Simulation summary

[PBE] Pb2HfTiO6 in Pmm2, #25 (remark: doubtful): mean distance between the hafnium site and the 5 closest atoms = 2.058 Å
[PBE] HfWO5 in Pc, #7: mean distance between the hafnium site and the 5 closest atoms = 2.057 Å